1. amorphous In-Ga-Zn oxide (In:Ga:Zn = 2:1:1), O vacancy with one H 2.4 Å away (charge 0; as H on metal; the missing O was bonded to 1 In and 2 Ga; the metals nearest to the vacant site are In at 1.8 Å, In at 2.4 Å, Ga at 2.6 Å, Zn at 3.0 Å and Ga at 3.5 Å): HSE06 on r2SCAN geometries (remark: not checked against measurements; a learned potential made the glass; this form is never the stable one in HSE06) square root of the second central moment of the full EPR spectrum due to In, Ga and H hyperfine interactions 590.8 mT, rms width of the whole ESR spectrum from In, Ga and H hyperfine coupling with the dominant nucleus omitted 3.8 mT, spin participation ratio (as a fraction of a cell of about 170 atoms) 0.022
2. low-density a-InGaZnO₄ (ρ = 5.24 g/cm³), O vacancy holding one H (charge 0; as H on metal; the missing O was bonded to 1 In and 2 Zn; nearest metals Zn at 1.6 Å, Zn at 2.0 Å, In at 2.1 Å, Zn at 3.8 Å and In at 4.0 Å): DFT-r2SCAN (remark: not checked against measurements; a learned potential made the glass; it may ionize in a larger cell; this form is never the stable one in HSE06) square root of the second central moment of the full EPR spectrum due to In, Ga and H hyperfine interactions 672.6 mT, rms width of the whole ESR spectrum from In, Ga and H hyperfine coupling with the dominant nucleus omitted 36.3 mT, spin participation ratio (as a fraction of a cell of about 170 atoms) 0.034
3. a-InGaZnO (In:Ga:Zn = 2:1:3), O vacancy with one H 2.9 Å away (charge 0; as H on metal; the missing O was bonded to 3 In; the metals nearest to the vacant site are In at 2.1 Å, In at 2.5 Å, In at 2.6 Å, Ga at 2.7 Å and Ga at 3.1 Å): HSE06 on r2SCAN geometries (remark: not checked against measurements; a learned potential made the glass; the structure isn't a minimum in HSE06; it may ionize in a larger cell; this form is never the stable one in HSE06) square root of the second central moment of the full EPR spectrum due to In, Ga and H hyperfine interactions 518.9 mT, rms width of the whole ESR spectrum from In, Ga and H hyperfine coupling with the dominant nucleus omitted 25.4 mT, spin participation ratio (as a fraction of a cell of about 160 atoms) 0.030
4. a-InGaZnO (In:Ga:Zn = 1:4:1), O vacancy holding one H (charge 0; as H on metal; the missing O was bonded to 1 In and 2 Ga; nearest metals Ga at 1.7 Å, Ga at 1.9 Å, In at 2.4 Å, Ga at 3.4 Å and Zn at 3.5 Å): DFT-r2SCAN (remark: not checked against measurements; a learned potential made the glass; it may ionize in a larger cell; this form is never the stable one in HSE06) square root of the second central moment of the full EPR spectrum due to In, Ga and H hyperfine interactions 128.2 mT, rms width of the whole ESR spectrum from In, Ga and H hyperfine coupling with the dominant nucleus omitted 48.4 mT, spin participation ratio (as a fraction of a cell of about 170 atoms) 0.025
5. amorphous Ga-Zn-O with Ga:Zn = 1:5, O vacancy holding one H (charge 0; as H on metal; the missing O was bonded to 4 Zn; nearest metals Zn at 1.8 Å, Zn at 1.9 Å, Zn at 2.1 Å, Zn at 2.4 Å and Zn at 3.6 Å): DFT-r2SCAN (remark: not checked against measurements; a learned potential made the glass; this form is never the stable one in HSE06) square root of the second central moment of the full EPR spectrum due to In, Ga and H hyperfine interactions 1.6 mT, rms width of the whole ESR spectrum from In, Ga and H hyperfine coupling with the dominant nucleus omitted 1.0 mT, spin participation ratio (as a fraction of a cell of about 150 atoms) 0.058
6. amorphous In-Ga oxide (In:Ga = 1:1), O vacancy with one H 3.2 Å away (charge 0; as H on metal; the missing O was bonded to 1 In and 2 Ga; the metals nearest to the vacant site are In at 1.6 Å, Ga at 2.0 Å, Ga at 2.7 Å, Ga at 3.5 Å and In at 3.7 Å): HSE06 on r2SCAN geometries (remark: not checked against measurements; a learned potential made the glass; this form is never the stable one in HSE06) square root of the second central moment of the full EPR spectrum due to In, Ga and H hyperfine interactions 518.1 mT, rms width of the whole ESR spectrum from In, Ga and H hyperfine coupling with the dominant nucleus omitted 9.3 mT, spin participation ratio (as a fraction of a cell of about 180 atoms) 0.025
7. Ga₂O₃ (amorphous), O vacancy holding one H (charge 0; as H on metal; the missing O was bonded to 3 Ga; nearest metals Ga at 2.0 Å, Ga at 2.1 Å, Ga at 2.1 Å, Ga at 3.0 Å and Ga at 3.2 Å): LAK on r2SCAN geometries (remark: not checked against measurements; a learned potential made the glass; this form is never the stable one in HSE06) square root of the second central moment of the full EPR spectrum due to In, Ga and H hyperfine interactions 145.4 mT, rms width of the whole ESR spectrum from In, Ga and H hyperfine coupling with the dominant nucleus omitted 3.7 mT, spin participation ratio (as a fraction of a cell of about 180 atoms) 0.023
8. a-InGaZnO (In:Ga:Zn = 1:2:1), O vacancy holding one H (charge 0; as H on metal; the missing O was bonded to 1 In and 2 Ga; nearest metals Ga at 1.8 Å, Ga at 2.3 Å, Ga at 3.1 Å, In at 3.4 Å and Ga at 3.5 Å): HSE06 on r2SCAN geometries (remark: not checked against measurements; a learned potential made the glass; this form is never the stable one in HSE06) square root of the second central moment of the full EPR spectrum due to In, Ga and H hyperfine interactions 165.6 mT, rms width of the whole ESR spectrum from In, Ga and H hyperfine coupling with the dominant nucleus omitted 4.6 mT, spin participation ratio (as a fraction of a cell of about 170 atoms) 0.016